Computed values

We ran DFT (r2SCAN) on an O atom (neighbours Ga at 1.81 Å (which has 3 O), Ga at 1.88 Å (4 O), Zn at 1.98 Å (4 O); 2.61 Å from the defect) at an O vacancy holding two H (charge 0; as two H on metals; the missing O was bonded to 2 Ga and 1 Zn; nearest metals Ga at 1.8 Å, Ga at 1.9 Å, Zn at 2.5 Å, Ga at 2.6 Å and Zn at 3.2 Å) in amorphous phase of In-Ga-Zn-O with 1:3:6 cation stoichiometry (remark: such values missed their lab check; a learned potential made the glass) and found that its quadrupole coupling C_Q of ¹⁷O is 5.04 MHz and its field-gradient asymmetry η is 0.33.